gas-phase dissociation MoO2Cl(OiPr)⁺ → MoOCl(OiPr)⁺ + O
functional: ωB97M-V//ωB97X-D3(BJ)
remark: not checked against measurements; the ion is at best metastable
0 K dissociation energy: 3.91 eV

gas-phase dissociation Si(NH2)(OMe)⁺ → Si(NH2)⁺ + OCH3
functional: ωB97M-V//ωB97X-D3(BJ)
remark: not checked against measurements
0 K dissociation energy: 2.86 eV

dissociation of gas-phase SnHI3⁺ into SnI3⁺ and H
functional: ωB97M-V//ωB97X-D3(BJ)
remark: not checked against measurements
0 K dissociation energy: 1.26 eV

gas-phase release of a singly charged hydrogen cation from AlH(OSiH3)⁺ to form Al(OSiH3)
functional: ωB97M-V//ωB97X-D3(BJ)
remark: not checked against measurements
0 K dissociation energy: 7.86 eV

gas-phase dissociation Mo(CO)3(PMe3)⁻ → Mo(CO)3⁻ + PMe3
functional: ωB97M-V//ωB97X-D3(BJ)
remark: not checked against measurements
0 K dissociation energy: 1.51 eV

formation of the CH3⁻ fragment ion from gas-phase CH3CF2⁻ by neutral loss of CF2, parent molecule: 1,1-difluoroethyl radical
functional: ωB97M-V//ωB97X-D3(BJ)
remark: not checked against measurements
0 K dissociation energy: 3.19 eV

gas-phase dissociation PdCp(allyl)⁻ (rearranged) → Pd(allyl) + Cp⁻
functional: ωB97M-V//ωB97X-D3(BJ)
remark: not checked against measurements
0 K dissociation energy: 1.76 eV

the gas-phase dissociation HfCl3(OPh)⁺ → HfCl3⁺ + OPh
functional: ωB97M-V//ωB97X-D3(BJ)
remark: not checked against measurements
0 K dissociation energy: 3.90 eV

gas-phase dissociation ZnHPh⁻ → ZnPh⁻ + H
functional: ωB97M-V//ωB97X-D3(BJ)
remark: not checked against measurements; the ion is at best metastable
0 K dissociation energy: 2.00 eV

gas-phase dissociation Co(NMe2)2⁺ → Co(NMe2) + NMe2⁺
functional: ωB97M-V//ωB97X-D3(BJ)
remark: not checked against measurements; a ground state's spin is unsure; spin-contaminated; the ion is taken intact, though it has a lower isomer
0 K dissociation energy: 4.83 eV

gas-phase dissociation SiMe3(SH)⁺ → SiMe3⁺ + SH
functional: ωB97M-V//ωB97X-D3(BJ)
remark: not checked against measurements
0 K dissociation energy: 1.18 eV

gas-phase dissociation Si(OMe)3(OtBu)⁺ → Si(OMe)2(OtBu)⁺ + OCH3
functional: ωB97M-V//ωB97X-D3(BJ)
remark: not checked against measurements
0 K dissociation energy: 1.88 eV

the gas-phase dissociation ScCl3(NHMe2)⁺ (in loosely held pieces) → ScCl3⁺ + HNMe2
functional: ωB97M-V//ωB97X-D3(BJ)
remark: not checked against measurements
0 K dissociation energy: 3.22 eV

gas-phase dissociation disilazane⁺ → SiH3NHSiH2⁺ + H
functional: ωB97M-V//ωB97X-D3(BJ)
remark: not checked against measurements
0 K dissociation energy: 1.14 eV

the gas-phase dissociation PtCl⁻ → Pt + Cl⁻
functional: ωB97M-V//ωB97X-D3(BJ)
remark: not checked against measurements; unsure, as CCSD(T) disagrees; includes a large, rough spin-orbit shift; a ground state's spin is unsure
0 K dissociation energy: 1.85 eV

gas-phase dissociation AlMe2(OiPr)⁻ → AlMe(OiPr) + CH3⁻
functional: ωB97M-V//ωB97X-D3(BJ)
remark: not checked against measurements; the ion is at best metastable
0 K dissociation energy: 3.40 eV

removal of one neutral hydrogen atom from a free, rearranged NiHBr⁺ ion to leave NiBr⁺
functional: ωB97M-V//ωB97X-D3(BJ)
remark: not checked against measurements; a ground state's spin is unsure
0 K dissociation energy: 3.12 eV

bond cleavage in gaseous FeF2(CO)2⁻ yielding FeF(CO)2⁻ and a neutral F atom
functional: ωB97M-V//ωB97X-D3(BJ)
remark: not checked against measurements; a ground state's spin is unsure; spin-contaminated
0 K dissociation energy: 4.71 eV

gas-phase dissociation ZrCl3(NHMe)⁻ → ZrCl3⁻ + NHMe
functional: ωB97M-V//ωB97X-D3(BJ)
remark: not checked against measurements; a ground state's spin is unsure
0 K dissociation energy: 3.65 eV

gas-phase dissociation Ge(OH)(acac)⁺ → Ge(OH) + acac⁺ (rearranged), acac: acetylacetonato
functional: ωB97M-V//ωB97X-D3(BJ)
remark: not checked against measurements
0 K dissociation energy: 4.29 eV

the gas-phase dissociation InMe2(O2CH)⁻ (rearranged) → InMe(O2CH) + CH3⁻
functional: ωB97M-V//ωB97X-D3(BJ)
remark: not checked against measurements
0 K dissociation energy: 3.11 eV

gas-phase dissociation InMe(OtBu)⁺ → InMe + OtBu⁺ (rearranged)
functional: ωB97M-V//ωB97X-D3(BJ)
remark: not checked against measurements
0 K dissociation energy: 1.46 eV

gas-phase dissociation iBu⁺ (rearranged) → iPr⁺ + CH2, parent molecule: isobutyl radical
functional: ωB97M-V//ωB97X-D3(BJ)
remark: not checked against measurements
0 K dissociation energy: 4.98 eV

gas-phase dissociation BMe2Et⁺ → BMe2 + C2H5⁺
functional: ωB97M-V//ωB97X-D3(BJ)
remark: not checked against measurements
0 K dissociation energy: 3.00 eV